compound, case, method, remark, C Bader charge (ground state) [e], "QTAIM charge of C in the presence of the core hole, including the hole's charge [e]", increase in the adsorbate's Bader electron population with the core hole (an overestimate of the charge transfer)
amorphous SiO2 with 4.1 OH per nm², "C atom (in CH2O; bonded to 2 H and O, and to O of the surface) of reacted HCHO (inserted into a surface Si-O bond), coverage 0.69 per nm²", r²SCAN on r²SCAN+rVV10 geometries, "one small patch, and a learned potential made the glass; the surface is metastable, as it has a lower form; other products may be lower", 1.06, -0.03, 0.65